Calculated properties

Crystal; Space group; Theory; ΔHf [eV per atom]
Mg(OH)F; Pnma, No. 62; r2SCAN; -2.62